We ran r2SCAN on r2SCAN+rVV10 geometries on the reaction Ge-O + HCl → Ge-Cl + H-O of one molecule with one Ge-O bond in amorphous phase of GeO2 (one site picked for a low-lying product, d(Ge–O) = 1.74 Å, ∠Ge–O–Ge = 136°, attacked Ge bound to 4 O, leaving O to 2 Ge) (remark: the same calculation in r2SCAN+rVV10 missed its lab check on reaction energies; a learned potential made the glass; the attacked bond doesn't fully break) and found that its ΔE_rxn (vs. free molecule + empty glass, negative = favourable) is -0.74 eV. We ran optB88-vdW//rev-vdW-DF2 on the reaction N(CH3)3* → CH3N(CH2)CH3* + H* on Al-terminated NiAl(100) (remark: not checked against measurements) and found that its ΔE_rxn (species adsorbed separately) is -0.77 eV. We ran ωB97M-V/SMD//B3LYP-D4 on aqueous-phase scission by H3PO4 of the In–O linkage in the [In(OH)3–OSi(OH)3]⁻ cluster representing a silicate of indium (3 additional explicit water molecules, 1 M etchant, pathway in which the metal first binds the incoming group) (remark: this method missed its lab check; includes the metal's uptake of water; the metal may hold too few waters; forms with a further bridge, which can be much lower, were left out) and found that its ΔGRC relative to isolated reactants (T = 25 °C) is -59.6 kJ mol⁻¹, its Gibbs energy of the first transition state relative to the separated reactants (In-O forms and In-O breaks, 25 °C) is -43.9 kJ/mol, its Gibbs free energy change at 25 °C from the separated reactants to the second intermediate, with the bond intact and a new non-water ligand on the metal center is -62.4 kJ mol⁻¹ and its free energy of the product complex with respect to the isolated reactants at 25 °C is -63.8 kJ mol⁻¹. When an O atom (bonded to 3 In and 1 Zn at 2.09 to 2.23 Å) in amorphous In-Ga-Zn oxide (In:Ga:Zn = 3:2:1) (defect-free, quenched sample 5) is calculated with HSE06 on r2SCAN geometries (remark: such values missed their lab check; a learned potential made the glass), the C_Q(¹⁷O) is 2.10 MHz. We ran HSE06 ΔSCF on r2SCAN+rVV10 geometries on an N atom (bonded to 2 C and Si) of intact adsorbed SiH3(NiPr2) on adsorbate-free Ge(100) with buckled Ge-Ge dimers in a p(2×2) arrangement (coverage = 0.78/nm2) (remark: its lab check passed, but had no case like this) and found that its N 1s BE (vs. E_vac of the adsorbate-free surface, one-point calibration to experiment) is 403.42 eV. When an isolated V adatom on Hf(0001) is calculated with transition-state theory on RPBE with PBEsol's prefactor (remark: the same calculation in r2SCAN+rVV10 missed its lab check on barriers; the slab's magnetism may be an artefact; only a scale, as the barrier is under 3 kT), the hopping rate per path in the easiest direction at 25 °C is 4.8e+11 s⁻¹, the hopping rate per path in the easiest direction at 100 °C is 6.2e+11 s⁻¹, the hopping rate per path in the easiest direction at 250 °C is 8.4e+11 s⁻¹ and the hopping rate per path in the easiest direction at 400 °C is 1e+12 s⁻¹. We ran r2SCAN with HSE06 band edges + a hydrogenic model with r2SCAN's band mass on indium-site lithium in wurtzite indium nitride (at chemical potentials of -0.84 eV (Li) and 0 eV (In) with respect to the elemental reference phases) (remark: an unsure finite-size correction; not checked against measurements) and found that its E_f(q = +1, EF = E_VBM) is 2.71 eV and its E_f(q = 0, EF = E_VBM) is 3.39 eV. We ran LAK on r2SCAN geometries on a Zn atom (bonded to 4 O; 2.81 Å from the defect) at interstitial H (charge -1; as H on metal; nearest metals Zn at 1.5 Å, Zn at 2.0 Å, Zn at 2.7 Å, Zn at 2.8 Å and Zn at 3.0 Å) in amorphous gallium zinc oxide with an atomic Ga:Zn ratio of 1:5 (remark: such values missed their lab check; a learned potential made the glass; usually not the lowest form at this charge) and found that its C_Q (e²qQ/h) of ⁶⁷Zn is -7.5 MHz.